ωB97M-V//r2SCAN+rVV10 gives (benzene)(1,3-cyclohexadiene)ruthenium adsorbed on α-cristobalite SiO2(101) with 2.4 OSiMe3 and 2.4 OH per nm² (undissociated, 0.61 molecules/nm²) (remark: not checked against measurements; one of several forms of this termination) an E_ads (negative for stable adsorption) of -0.63 eV. binary-encounter-Bethe (BEB) theory on Hartree-Fock orbitals with an ωB97M-V threshold gives gaseous Sc(MeCp) (name: (methylcyclopentadienyl)scandium) (remark: not checked against measurements; Hartree-Fock's electronic state may differ from DFT's) a σ_ion (total, electron impact, 8 eV) of 1.71 Å², a σ_ion (total, electron impact, 10 eV) of 3.14 Å², a σ_ion (total, electron impact, 12 eV) of 4.59 Å², a σ_ion (total, electron impact, 15 eV) of 6.41 Å², a σ_ion (total, electron impact, 20 eV) of 9.80 Å² and a σ_ion (total, electron impact, 30 eV) of 14.4 Å². hybrid DFT (HSE06) gives polar orthorhombic (Pca21) HfO2 with 12.5% Si on the cation sites, the dopants filling adjacent cation planes in turn, normal to the a axis (fully relaxed Hf28Si4O64 supercell) (remark: not checked against measurements) a calculated energy gap (counting any defect levels) of 5.7 eV. r2SCAN+rVV10 gives a freestanding ZrO2 membrane with (101) faces and 6 cation layers, derived from the tetragonal P42/nmc polymorph (bare slab with 2 La replacing surface-layer Zr and 1 oxygen vacancy per 45 Å² in-plane cell, indices in the 3.6 × 3.6 × 5.2 Å basis) (remark: not checked against measurements; the k-mesh can miss a band edge) an IP (surface near the dopants) of 6.72 eV, a far-side ionization potential (IP) of 7.14 eV, an E_vac − E_CBM at the surface near the dopants of 2.42 eV, an electron affinity E_ea of the film face away from the dopants of 2.85 eV and a calculated energy gap (counting any surface states) of 4.3 eV. r2SCAN+rVV10 gives a full inhibitor layer of methanethiol (bound by MeSH + OH* → CH3S* + H2O) on non-crystalline Al2O3 with 7.2 surface OH groups per square nanometer (surface cell area 1.11 nm², 4.5 molecules nm⁻²) (remark: one patch of a glass that a learned potential made; the full layer is unfavourable at 200 °C and 100 Pa; the slab has a lower form) a mean interatomic distance of the S-Al bonds to the surface of 2.33 angstrom, a mean Bader (QTAIM) charge of a molecule's largest adsorbed fragment of -0.78 e and a dipole moment change per cell with respect to the uninhibited surface (positive end outward = positive) of -0.19 e Å. DFT (r2SCAN) gives Ga on Si's site at the C core of the basal 30° Shockley partial in SiC (P6_3mc) (4H polytype, Burgers vector 1/3⟨1-100⟩, line along ⟨11-20⟩, glide plane (0001), core structure: glide set, with its core atoms paired along the line, one defect per 12.3 Å of line) (remark: this method missed its lab check in Si) a dislocation binding energy of the defect with charge -1, positive if attractive of 0.41 eV and a dislocation binding energy of the defect with charge 0, positive if attractive of 0.85 eV. ωB97M-V//r2SCAN+rVV10 predicts that the reaction HfCl4 → HfCl3* + Cl* on hexagonal La2O3(0001) surface with a hydroxyl density of 10.0 OH/nm² (surface cell area 1.20 nm²) (remark: not checked against measurements; other bonds change too; the slab has a lower form; the surface has many forms, and lower ones may exist) has a reaction energy to the adsorbed products, relative to the separated reactants of -4.25 eV. r2SCAN with semicore states predicts that a Zn atom (bonded to 4 O at 1.91 to 2.25 Å) in reduced-density amorphous InGaZnO4 (ρ = 4.75 g cm⁻³) (quenched, defect-free, sample ID 8) (remark: such values missed their lab check; a learned potential made the glass) has a ⁶⁷Zn C_Q of 33.9 MHz. ωB97M-V//ωB97X-D3(BJ) gives the gas-phase dissociation CClBr2⁺ → CBr2⁺ + Cl (remark: not checked against measurements) a 0 K dissociation energy of 3.93 eV. ωB97X-D3(BJ) predicts that gaseous Se(SiMe3)2⁻ (doublet, anion of: bis(trimethylsilyl)selenium) (remark: the ion is at best metastable) has a stockholder (Hirshfeld) charge on Se of -0.44 e, a least positive Hirshfeld charge on one trimethylsilyl ligand of -0.33 e, a most positive Hirshfeld charge on one trimethylsilyl ligand of -0.23 e, a Hirshfeld spin population on the Se atom of 0.22, a lowest Hirshfeld spin population on one trimethylsilyl ligand of 0.07 and a highest Hirshfeld spin population on one trimethylsilyl ligand of 0.71. r2SCAN+rVV10 predicts that 3-layer MoS2 with AbA BcB CaC stacking (notation starts at the bottom, capitals mark anions, charge added by symmetric dual gating, carriers thermalized at 300 K, structure kept fixed, step is the potential change from the lower vacuum to the upper, each extrapolated to the plane centered between the outermost atoms) (remark: this method missed its lab check) has a potential step ΔV at 3×10¹³ cm⁻² electron doping of -20.0 mV. HSE06 at r2SCAN's lattice predicts that the O-Zr pair (O_i–Zr_Hf) in m-HfO2 (charge 0, at a 3-fold site of O, C1 symmetry, local vibrational mode: the only one, mainly a stretch of O-O) (remark: its lab check passed, but had no case like this) has a harmonic vibrational wavenumber of 1007 cm^-1. transition-state theory on r2SCAN+rVV10 gives the reaction Si-H* + Mo(NMe2)4 → Si-Mo(NMe2)3* + HNMe2 (Mo(NMe2)4 = tetrakis(dimethylamido)molybdenum) on dimerized Si(100)-(2×1) surface saturated with one H atom per dimer atom (1.18 nm² supercell, gas pressure 10 Pa) (remark: this method missed its lab check on sticking probabilities; a higher saddle may lie on the way; an electron probably moves on adsorption) a log10 of the net rate per site in s⁻¹ at 150 °C, for this reaction in the absence of competing ones of -1.7, a log10 of the net rate per site in s⁻¹ at 250 °C, for this reaction in the absence of competing ones of -1.6, a log10 of the net rate per site in s⁻¹ at 350 °C, for this reaction in the absence of competing ones of -1.5 and a log10 of the net rate per site in s⁻¹ at 450 °C, for this reaction in the absence of competing ones of -1.4. DFT (PBEsol) predicts that diffusion of Cu-site Ni via Cu vacancies in Cu (Fm-3m) (path: the lowest for long-range travel) (remark: a rival form or path lies close; this method missed its lab check) has an energy barrier to migration with the cell volume changed hydrostatically by -1.5% of 1.162 eV, an energy barrier to migration with the cell volume changed hydrostatically by +1.5% of 1.112 eV, an E_m at -2% biaxial (111) in-plane strain, most favourable orientation of 1.176 eV, an E_m at +2% biaxial (111) in-plane strain, most favourable orientation of 1.069 eV, a diffusion barrier for the most favourable orientation under uniaxial [100] loading, strain -1% of 1.105 eV and a diffusion barrier for the most favourable orientation under uniaxial [100] loading, strain +1% of 1.071 eV. rev-vdW-DF2 predicts that RhH adsorbed on Si-terminated MnP-type RhSi(011) (axes b < a < c) (remark: this method missed its lab check) has a formation energy using bulk rhodium and the gas-phase H2 molecule as references of 0.23 eV. r2SCAN+rVV10 gives wz-GaN with a cation-site Gd concentration of 8.33% (stress-free, single Ga44Gd4N48 special quasirandom structure, lowest-barrier path found without constraints for polarization reversal in 48 formula units) (remark: not checked against measurements) a ferroelectric switching barrier of 100.0 meV per formula unit. ωB97X-D3(BJ) predicts that gaseous CrOCl⁺ (triplet, cation of: chlorooxochromium) (remark: a ground state's spin is unsure) has a ZPVE of 0.117 eV. r2SCAN+rVV10 predicts that a free-standing (100) film of 6 cation layers cut from monoclinic (P21/c) Hf0.5Zr0.5O2 (Hf and Zr in alternate planes, 2×1 cell, bare) (remark: not checked against measurements; the k-mesh can miss a band edge) has an electron affinity measured from the bulk E_C to the mean of the two surface vacuum levels of 3.56 eV. PBE0-D3(BJ)//ωB97X-D3(BJ) gives the bimolecular gas-phase exchange TiF4 + Al(C2H5)3 → Ti(C2H5)F3 + Al(C2H5)2F (remark: not checked against measurements) a singlet TS enthalpy at 298 K with respect to the isolated reactants (step 2 of 2) of -47.6 kJ/mol. RPBE on r2SCAN geometries predicts that W diffusion via vacancies in Hf (P6_3/mmc) (occupying the Hf lattice site, associated with a missing Hf atom) (remark: not checked against measurements) has a barrier to migration parallel to the (001) plane of 0.86 eV, an upper bound on the 3D migration barrier of 0.98 eV, a highest transition-state energy among the impurity hops, referenced to the ground-state impurity–vacancy complex of 0.86 eV and an impurity–vacancy binding energy (positive if attractive) of 0.16 eV. rev-vdW-DF2 gives the reaction SiH2Cl* → SiH2* + Cl* on Si-terminated ZrSi2(021) (axes c < a < b) (remark: this method missed its lab check; the barrier may be too low, as DFT didn't follow the whole path) an E_TS − E_IS, with the adsorbed reactant as initial state of 0.27 eV. ωB97M-V/C-PCM//B3LYP-D4 gives the aqueous reaction H2O2 + GaCl2(AsH2)(H2O) → H2O + GaCl2(OAsH2)(H2O) (undissociated molecules at 1 mol/L in pure water, no explicit solvent) (remark: checked against only a few measurements) a ΔG at 25 °C of -297.3 kJ/mol. scalar-relativistic r2SCAN predicts that the Ga–Hg pair (neutral atoms, isolated) (lowest-energy electronic solution found) has an energy separation of the two lowest-lying electronic configurations found at an internuclear distance of 1 Å of 0.41 eV, an energy separation of the two lowest-lying electronic configurations found at an internuclear distance of 1.2 Å of 0.25 eV, an energy separation of the two lowest-lying electronic configurations found at an internuclear distance of 1.3 Å of 0.20 eV, an energy separation of the two lowest-lying electronic configurations found at an internuclear distance of 1.4 Å of 0.54 eV, an energy separation of the two lowest-lying electronic configurations found at an internuclear distance of 1.5 Å of 0.83 eV and an energy separation of the two lowest-lying electronic configurations found at an internuclear distance of 2.2 Å of 0.99 eV. r2SCAN+rVV10 gives the reaction AlCl3(g) → AlCl2* + Cl* (dissociative adsorption; AlCl2 goes to the N atom and Cl to the Al atom) at two bonded surface atoms (bare Al and bare N) on AlN(10-10) surface without adsorbates (1.23 nm² supercell) an interatomic distance of the newly created Al-N bond in the reaction product of 1.90 angstrom and an interatomic distance of the newly created Cl-Al bond in the reaction product of 2.33 angstrom.